Q: What does r2SCAN+rVV10 give for MoHfSb₄ [Cm]?
A: The elastic shear modulus is 70 GPa and the Young modulus is 171 GPa.

Task: estimate the r2SCAN result for Zr3Cu4Ga4 [Immm].
Answer: elastic shear modulus 76 GPa and Young modulus 191 GPa

Task: estimate the r2SCAN result for TaCaN₂ [R3̄m].
Answer: elastic shear modulus 158 GPa and Young modulus 381 GPa

Task: estimate the PBEsol result for Ti₂N [Cmcm].
Answer: elastic shear modulus 74 GPa and Young modulus 192 GPa

Q: What does r2SCAN+rVV10 give for InPS₄ [I4̄]?
A: The elastic shear modulus is 14 GPa and the Young modulus is 37 GPa.

Q: What does r2SCAN give for ZnCdGe₂P₄ [I4̄]?
A: The elastic shear modulus is 46 GPa and the Young modulus is 115 GPa.

Task: estimate the r2SCAN+rVV10 result for Pd2AuTe6 [P-31m].
Answer: elastic shear modulus 27 GPa and Young modulus 71 GPa

Task: estimate the r2SCAN result for Ru₈Al₇NiO₃₂ [P1̄].
Answer: elastic shear modulus 109 GPa and Young modulus 283 GPa

Task: estimate the r2SCAN+rVV10 result for RbBS₂ [R3̄c].
Answer: elastic shear modulus 5 GPa and Young modulus 14 GPa

Task: estimate the r2SCAN+rVV10 result for AlSc₄N₃ [P6₃/mmc].
Answer: elastic shear modulus 113 GPa and Young modulus 271 GPa

Q: What does r2SCAN give for GaNb₅Si₂ [I4/mcm]?
A: The elastic shear modulus is 127 GPa and the Young modulus is 314 GPa.

Q: What does r2SCAN give for ZnZr₂N [P6₃/mmc]?
A: The elastic shear modulus is 81 GPa and the Young modulus is 203 GPa.

Q: What does PBEsol give for Ba8Sr7Bi8In8IrO48 [P1]?
A: The elastic shear modulus is 54 GPa and the Young modulus is 140 GPa.

Task: estimate the r2SCAN+rVV10 result for AgPN₂ [I4̄2d].
Answer: elastic shear modulus 88 GPa and Young modulus 231 GPa

Q: What does LDA give for AlB2-type Al₂Th?
A: The elastic shear modulus is 63 GPa and the Young modulus is 154 GPa.

Q: What does r2SCAN+rVV10 give for VTi₇N₈ [Fm3̄m]?
A: The elastic shear modulus is 205 GPa and the Young modulus is 500 GPa.

Task: estimate the r2SCAN result for K2Au3Pb [Pmma].
Answer: elastic shear modulus 9 GPa and Young modulus 24 GPa

Q: What does r2SCAN give for PtPd₅CrTe₂ [I4mm]?
A: The elastic shear modulus is 35 GPa and the Young modulus is 95 GPa.

Task: estimate the r2SCAN+rVV10 result for Ta₂Sr₂O₇ [Cmc2₁].
Answer: elastic shear modulus 74 GPa and Young modulus 184 GPa

Task: estimate the r2SCAN+rVV10 result for BaSb₃ [C2/m].
Answer: elastic shear modulus 21 GPa and Young modulus 51 GPa

Q: What does r2SCAN give for Ag₂SiO₃ [P2₁2₁2₁]?
A: The elastic shear modulus is 19 GPa and the Young modulus is 55 GPa.

Task: estimate the r2SCAN+U result for Cu3ZnV4O14 [P1].
Answer: elastic shear modulus 30 GPa and Young modulus 80 GPa

Q: What does r2SCAN give for AlGa₂Hf₂ [Fdd2]?
A: The elastic shear modulus is 79 GPa and the Young modulus is 197 GPa.

Task: estimate the r2SCAN+U result for melilite-type V₂CoK₂O₇.
Answer: elastic shear modulus 19 GPa and Young modulus 49 GPa

Task: estimate the r2SCAN+rVV10 result for GaCaN [P4/nmm].
Answer: elastic shear modulus 60 GPa and Young modulus 146 GPa

Task: estimate the r2SCAN result for Hf₁₂CdCa₇O₃₂ [Cm].
Answer: elastic shear modulus 51 GPa and Young modulus 136 GPa

Q: What does r2SCAN give for La₅Ge₆ [Cmmm]?
A: The elastic shear modulus is 36 GPa and the Young modulus is 93 GPa.

Q: What does r2SCAN give for D022 Al₃Ta?
A: The elastic shear modulus is 115 GPa and the Young modulus is 272 GPa.

Task: estimate the r2SCAN result for MnV₁₂Ge₃ [Pmmm].
Answer: elastic shear modulus 93 GPa and Young modulus 237 GPa

Q: What does r2SCAN give for GaCo₂Y₂ [Immm]?
A: The elastic shear modulus is 37 GPa and the Young modulus is 98 GPa.

Q: What does r2SCAN give for Sn₃Rb₂O₇ [P1̄]?
A: The elastic shear modulus is 21 GPa and the Young modulus is 58 GPa.

Task: estimate the r2SCAN result for Cr₅Si [P3̄m1].
Answer: elastic shear modulus 114 GPa and Young modulus 258 GPa